{"formula": "amorphous HfO2 with 6.7 OH groups/nm²", "case": "O atom (in CO2; bonded to C; accepting an H bond from O) of reacted CO2 (turned into CHO3 (with OH from the slab, on Hf)), coverage 0.84 per nm²", "xc": "PBEsol ΔSCF on r²SCAN+rVV10 geometries", "remark": "its lab check passed, but had no case like this; one small patch, and a learned potential made the glass; other products may be lower", "O 1s core-level binding energy (CLBE, from the surface's pre-adsorption vacuum level, aligned to one measured peak) [eV]": 535.92, "binding energy offset of the oxygen 1s photoemission peak from the substrate's own peak [eV]": 1.41}
{"formula": "OH-terminated α-cristobalite SiO2(101) bearing 4.9 single Si–OH groups per square nanometer", "case": "O atom (in C4H11OSi; bonded to C and Si; accepting 2 H bonds from O) of the adsorbed product of the step O-H* + SiMe3(OEt) → O-SiMe2(OEt)* + CH4, coverage 0.61 per nm²", "xc": "r²SCAN ΔSCF on r²SCAN+rVV10 geometries", "remark": "its lab check passed, but had no case like this; the product may have lower forms", "O 1s core-level binding energy (CLBE, from the surface's pre-adsorption vacuum level, aligned to one measured peak) [eV]": 538.32, "binding energy offset of the oxygen 1s photoemission peak from the substrate's own peak [eV]": 0.35, "O 1s core-level shift excluding final-state screening, relative to the same line of the substrate [eV]": 0.58, "final-state term of ΔEB(O 1s) relative to the substrate peak [eV]": -0.23}
{"formula": "amorphous Al2O3 with 7.2 OH groups/nm²", "case": "surface O atom (bonded to 3 Al, and to Hf of the adsorbate; 1.7 Å below the adsorbate-free surface's top heavy atom) beside intact adsorbed HfI4, coverage 0.90 per nm²", "xc": "r²SCAN ΔSCF on r²SCAN+rVV10 geometries", "remark": "its lab check passed, but had no case like this; one small patch, and a learned potential made the glass; the surface is metastable, as it has a lower form; a bond of the surface opens", "O 1s core-level binding energy (CLBE, from the surface's pre-adsorption vacuum level, aligned to one measured peak) [eV]": 535.90, "binding energy offset of the oxygen 1s photoemission peak from the substrate's own peak [eV]": -0.13, "O 1s core-level shift excluding final-state screening, relative to the same line of the substrate [eV]": 0.25, "final-state term of ΔEB(O 1s) relative to the substrate peak [eV]": -0.38}